Computed values

Sc₂Os₃Ge (R3̄m) / r²SCAN / ΔEf -0.4 eV/atom
BeB₂C₂ (Pmmn) / r²SCAN / volumetric mass density 2.33 g cm⁻³ / energy above the lowest-energy combination of other phases 12 meV per atom / E_coh per atom 6.43 eV/atom